HSE06 gives tetragonal ZnCdS2 [P-4m2] (remark: doubtful: it includes the strain energy of another functional's geometry) an energy of mixing from ZnS and CdS in the F-43m structure of 15.78 meV/atom. r2SCAN gives orthorhombic MgHg2Cd2S5 [Imm2] a lowest optical phonon at the zone centre (negative if imaginary) of 20.56 cm⁻¹.